Simulation summary

Co2K2O6Pd (C2/m, monoclinic) was studied in r2SCAN+U, where its 2p-projected electron count per O site in the occupied bands equals 5.0 and its DOS-weighted average of E − E_VBM over occupied O 2p states equals -3.05 eV.

Ge4MnNi3Sr2 (P-4m2, tetragonal) was studied in r2SCAN meta-GGA, where its 4p-projected electron count per Ge site in the occupied bands equals 3.3 and its Ge 4p-band center vs. E_F (occupied states) equals -2.83 eV.

Within r2SCAN meta-GGA, Ru2Sb2Y (I4/mmm, tetragonal) is found to have a 4d-projected electron count per Y site in the occupied bands of 2.0, an Y 4d-band center vs. E_F (occupied states) of -2.57 eV, a 4d-projected electron count per Ru site in the occupied bands of 7.7, a Ru 4d-band center vs. E_F (occupied states) of -2.47 eV, a 5s-projected electron count per Sb site in the occupied bands of 1.4 and a Sb 5s-band center vs. E_F (occupied states) of -10.80 eV.

Sb3SnZn3 (R-3, rhombohedral) was studied in r2SCAN+rVV10, where its 3d-projected electron count per Zn site in the occupied bands equals 10, its Zn 3d-band center vs. E_F (occupied states) equals -7.45 eV, its 5s-projected electron count per Sn site in the occupied bands equals 1.7, its Sn 5s-band center vs. E_F (occupied states) equals -6.56 eV, its 5p-projected electron count per Sn site in the occupied bands equals 2.1 and its 5s-projected electron count per Sb site in the occupied bands equals 1.8.

Br6InRb5 (C2/m, monoclinic) was studied in r2SCAN+rVV10, where its 4p-projected electron count per Rb site in the occupied bands equals 6.0, its DOS-weighted average of E − E_VBM over occupied Rb 4p states equals -9.96 eV, its 5s-projected electron count per In site in the occupied bands equals 1.9, its DOS-weighted average of E − E_VBM over occupied In 5s states equals -2.16 eV, its 5p-projected electron count per In site in the occupied bands equals 0.8 and its 4p-projected electron count per Br site in the occupied bands equals 5.7.

Within r2SCAN+U, Eu2Mo2O7 (R-3m) is found to have a 2p-projected electron count per O site in the occupied bands of 4.9 and an O 2p-band center vs. E_F (occupied states) of -4.04 eV.

F11Nb2Ra (Ibam, orthorhombic) was studied in r2SCAN meta-GGA, where its 4d-projected electron count per Nb site in the occupied bands equals 2.3, its Nb 4d-band center vs. E_F (occupied states) equals -7.39 eV, its 2p-projected electron count per F site in the occupied bands equals 5.6 and its F 2p-band center vs. E_F (occupied states) equals -6.64 eV.

GaNbZn2 (P4/mmm, tetragonal) was studied in r2SCAN meta-GGA, where its 4d-projected electron count per Nb site in the occupied bands equals 5.0, its Nb 4d-band center vs. E_F (occupied states) equals -2.44 eV, its 3d-projected electron count per Zn site in the occupied bands equals 9.9, its Zn 3d-band center vs. E_F (occupied states) equals -7.76 eV, its 4s-projected electron count per Ga site in the occupied bands equals 1.3 and its Ga 4s-band center vs. E_F (occupied states) equals -7.38 eV.

GdP2S6Tl (P2_1, monoclinic) was studied in r2SCAN+rVV10, where its 3p-projected electron count per P site in the occupied bands equals 2.9, its 3p-projected electron count per S site in the occupied bands equals 4.5 and its DOS-weighted average of E − E_VBM over occupied S 3p states equals -2.69 eV.

Within r2SCAN+rVV10, BaNbSe4Tl (P2_1/m, monoclinic) is found to have a 6s-projected electron count per Tl site in the occupied bands of 1.9, a DOS-weighted average of E − E_VBM over occupied Tl 6s states of -3.99 eV, a 6p-projected electron count per Tl site in the occupied bands of 0.9, a 5p-projected electron count per Ba site in the occupied bands of 6.0, a DOS-weighted average of E − E_VBM over occupied Ba 5p states of -12.34 eV and a 4d-projected electron count per Nb site in the occupied bands of 4.0.

Within r2SCAN meta-GGA, Ir2La5Rh (Cmcm, orthorhombic) is found to have a 5d-projected electron count per Ir site in the occupied bands of 8.0 and an Ir 5d-band center vs. E_F (occupied states) of -2.78 eV.

GeO3Sr (P2_1/c, monoclinic) was studied in r2SCAN meta-GGA, where its 4s-projected electron count per Ge site in the occupied bands equals 0.6, its DOS-weighted average of E − E_VBM over occupied Ge 4s states equals -6.53 eV, its 4p-projected electron count per Ge site in the occupied bands equals 1.0, its DOS-weighted average of E − E_VBM over occupied Ge 4p states equals -3.53 eV, its 2p-projected electron count per O site in the occupied bands equals 5.1 and its DOS-weighted average of E − E_VBM over occupied O 2p states equals -1.72 eV.

Within r2SCAN meta-GGA, GaLaSc (Cmcm, orthorhombic) is found to have a 5d-projected electron count per La site in the occupied bands of 2.1, a La 5d-band center vs. E_F (occupied states) of -1.14 eV, a 4f-projected electron count per La site in the occupied bands of 0.1, a La 4f-band center vs. E_F (occupied states) of -0.76 eV, a 3d-projected electron count per Sc site in the occupied bands of 1.7 and a Sc 3d-band center vs. E_F (occupied states) of -0.96 eV.

CuHf3Ni8 (R3m, rhombohedral) was studied in r2SCAN meta-GGA, where its 5d-projected electron count per Hf site in the occupied bands equals 3.2, its Hf 5d-band center vs. E_F (occupied states) equals -2.91 eV, its 3d-projected electron count per Ni site in the occupied bands equals 8.8, its Ni 3d-band center vs. E_F (occupied states) equals -2.18 eV, its 3d-projected electron count per Cu site in the occupied bands equals 9.7 and its Cu 3d-band center vs. E_F (occupied states) equals -2.99 eV.

Sr6As2PSe (P21/c) was studied in r2SCAN+rVV10, where its 4p-projected electron count per Se site in the occupied bands equals 5.4 and its Se 4p-band center vs. E_F (occupied states) equals -4.10 eV.

Within r2SCAN meta-GGA, Co6Ga6Zr (Immm, orthorhombic) is found to have a 4p-projected electron count per Ga site in the occupied bands of 2.4 and a Ga 4p-band center vs. E_F (occupied states) of -4.08 eV.

C2Mn17Sc2 (C2/m, monoclinic) was studied in r2SCAN meta-GGA, where its 3d-projected electron count per Sc site in the occupied bands equals 1.9, its Sc 3d-band center vs. E_F (occupied states) equals -1.97 eV, its 3d-projected electron count per Mn site in the occupied bands equals 5.7, its Mn 3d-band center vs. E_F (occupied states) equals -2.96 eV, its 2p-projected electron count per C site in the occupied bands equals 3.6 and its C 2p-band center vs. E_F (occupied states) equals -4.23 eV.

Within r2SCAN meta-GGA, CoEuH6La (F-43m, cubic) is found to have a 4f-projected electron count per Eu site in the occupied bands of 6.9, a Eu 4f-band center vs. E_F (occupied states) of -0.52 eV, a 3d-projected electron count per Co site in the occupied bands of 7.8, a Co 3d-band center vs. E_F (occupied states) of -2.87 eV, a 1s-projected electron count per H site in the occupied bands of 1.2 and a H 1s-band center vs. E_F (occupied states) of -5.46 eV.

Within r2SCAN meta-GGA, Zr3Rh2IrZn3 (P-62m) is found to have a 4d-projected electron count per Zr site in the occupied bands of 3.1, a Zr 4d-band center vs. E_F (occupied states) of -2.45 eV, a 4d-projected electron count per Rh site in the occupied bands of 8.4, a Rh 4d-band center vs. E_F (occupied states) of -2.94 eV, a 5d-projected electron count per Ir site in the occupied bands of 8.4 and an Ir 5d-band center vs. E_F (occupied states) of -2.69 eV.

Ca2Al2O5 (Fmmm) was studied in r2SCAN meta-GGA, where its 3p-projected electron count per Al site in the occupied bands equals 0.7, its DOS-weighted average of E − E_VBM over occupied Al 3p states equals -3.85 eV, its 2p-projected electron count per O site in the occupied bands equals 5.3 and its DOS-weighted average of E − E_VBM over occupied O 2p states equals -2.51 eV.

Within r2SCAN meta-GGA, BaGaMgSn2 (I-4m2, tetragonal) is found to have a 5p-projected electron count per Ba site in the occupied bands of 6.0, a Ba 5p-band center vs. E_F (occupied states) of -14.16 eV, a 4s-projected electron count per Ga site in the occupied bands of 1.3, a Ga 4s-band center vs. E_F (occupied states) of -6.28 eV, a 4p-projected electron count per Ga site in the occupied bands of 2.3 and a Ga 4p-band center vs. E_F (occupied states) of -3.38 eV.

Y8Cu (P-62m) was studied in r2SCAN meta-GGA, where its 4d-projected electron count per Y site in the occupied bands equals 2.1, its Y 4d-band center vs. E_F (occupied states) equals -0.91 eV, its 3d-projected electron count per Cu site in the occupied bands equals 9.7 and its Cu 3d-band center vs. E_F (occupied states) equals -3.23 eV.

Within r2SCAN+U, Li4MnNbW2O12 (P1) is found to have a 2p-projected electron count per O site in the occupied bands of 5.0 and a DOS-weighted average of E − E_VBM over occupied O 2p states of -3.32 eV.

Within r2SCAN+rVV10, C14H14ClNO4 (Cc, monoclinic) is found to have a 2p-projected electron count per N site in the occupied bands of 3.5, a DOS-weighted average of E − E_VBM over occupied N 2p states of -5.70 eV, a 3p-projected electron count per Cl site in the occupied bands of 5.1 and a DOS-weighted average of E − E_VBM over occupied Cl 3p states of -3.54 eV.

La3Zn2 (I4/mmm) was studied in r2SCAN meta-GGA, where its 5d-projected electron count per La site in the occupied bands equals 2.6, its La 5d-band center vs. E_F (occupied states) equals -1.31 eV, its 4f-projected electron count per La site in the occupied bands equals 0.1, its La 4f-band center vs. E_F (occupied states) equals -0.80 eV, its 3d-projected electron count per Zn site in the occupied bands equals 9.9 and its Zn 3d-band center vs. E_F (occupied states) equals -7.16 eV.

La3Rh6Ge5 (Pmmn) was studied in r2SCAN meta-GGA, where its 4s-projected electron count per Ge site in the occupied bands equals 1.4, its Ge 4s-band center vs. E_F (occupied states) equals -9.13 eV, its 4p-projected electron count per Ge site in the occupied bands equals 2.7 and its Ge 4p-band center vs. E_F (occupied states) equals -3.36 eV.

Within r2SCAN meta-GGA, SrNiRhGe2 (I-4m2) is found to have a 3d-projected electron count per Ni site in the occupied bands of 8.9, a Ni 3d-band center vs. E_F (occupied states) of -2.23 eV, a 4d-projected electron count per Rh site in the occupied bands of 8.4, a Rh 4d-band center vs. E_F (occupied states) of -3.03 eV, a 4s-projected electron count per Ge site in the occupied bands of 1.5 and a Ge 4s-band center vs. E_F (occupied states) of -9.08 eV.

Within r2SCAN+U+rVV10, B2CrF8 (C2/m, monoclinic) is found to have a 3d-projected electron count per Cr site in the occupied bands of 4.2, a DOS-weighted average of E − E_VBM over occupied Cr 3d states of -1.34 eV, a 2p-projected electron count per B site in the occupied bands of 0.8, a DOS-weighted average of E − E_VBM over occupied B 2p states of -8.12 eV, a 2p-projected electron count per F site in the occupied bands of 5.5 and a DOS-weighted average of E − E_VBM over occupied F 2p states of -5.91 eV.

Ti2Fe2IrPtAl2 (P-4m2) was studied in r2SCAN meta-GGA, where its 3d-projected electron count per Ti site in the occupied bands equals 2.9, its Ti 3d-band center vs. E_F (occupied states) equals -2.64 eV, its 3d-projected electron count per Fe site in the occupied bands equals 7.0, its Fe 3d-band center vs. E_F (occupied states) equals -1.58 eV, its 5d-projected electron count per Ir site in the occupied bands equals 8.0 and its Ir 5d-band center vs. E_F (occupied states) equals -3.77 eV.

Within r2SCAN+rVV10, Cl9Cs3Tl2 (R-3c, rhombohedral) is found to have a 5p-projected electron count per Cs site in the occupied bands of 6.0, a DOS-weighted average of E − E_VBM over occupied Cs 5p states of -5.72 eV, a 6s-projected electron count per Tl site in the occupied bands of 1.0, a DOS-weighted average of E − E_VBM over occupied Tl 6s states of -5.46 eV, a 6p-projected electron count per Tl site in the occupied bands of 1.3 and a 3p-projected electron count per Cl site in the occupied bands of 5.5.

AuPbSb (P63mc) was studied in r2SCAN+rVV10, where its 5d-projected electron count per Au site in the occupied bands equals 9.6, its Au 5d-band center vs. E_F (occupied states) equals -5.09 eV, its 6s-projected electron count per Pb site in the occupied bands equals 1.9, its Pb 6s-band center vs. E_F (occupied states) equals -8.40 eV, its 6p-projected electron count per Pb site in the occupied bands equals 2.0 and its Pb 6p-band center vs. E_F (occupied states) equals -3.58 eV.

C15H19AgBrN3O (P-1, triclinic) was studied in r2SCAN+rVV10, where its 2p-projected electron count per N site in the occupied bands equals 3.0, its DOS-weighted average of E − E_VBM over occupied N 2p states equals -5.89 eV, its 1s-projected electron count per H site in the occupied bands equals 0.7, its DOS-weighted average of E − E_VBM over occupied H 1s states equals -5.95 eV, its 4p-projected electron count per Br site in the occupied bands equals 5.6 and its DOS-weighted average of E − E_VBM over occupied Br 4p states equals -1.80 eV.